When CdZrSi2O7 [C2] is calculated with DFT-HSE06, the density is 4.540 g/cm³, the mean distance to the nearest neighbour is 1.719 Å, the lattice constant a is 6.812 Å, the lattice constant b is 8.639 Å, the lattice constant c is 4.738 Å and the β of the conventional cell is 102.8 °. When ScTlF6 [R-3] is calculated with DFT-PBEsol, the density is 4.771 g/cm³, the mean distance to the nearest neighbour is 2.035 Å, the lattice constant a is 5.479 Å, the lattice constant c is 14.59 Å and the mean distance from the Sc site to its 6 nearest neighbours is 2.016 Å. We ran DFT-HSE06 on AlAsO4 [Cmcm] and found that its density is 4.351 g/cm³, its mean distance to the nearest neighbour is 1.706 Å, its lattice constant a is 5.304 Å, its lattice constant b is 7.909 Å, its lattice constant c is 6.037 Å and its mean distance from the As site to its 4 nearest neighbours is 1.691 Å. In the lab, AlAsO4 (trigonal, P3121) shows a density of 3.25 g/cm³ (298 K). When MgZr3Pt2 [P4/mmm] is calculated with DFT-r2SCAN, the density is 9.840 g/cm³, the mean distance to the nearest neighbour is 2.910 Å, the lattice constant a is 3.545 Å, the lattice constant c is 9.243 Å and the mean distance from the Zr site to its first shell of neighbours is 3.114 Å.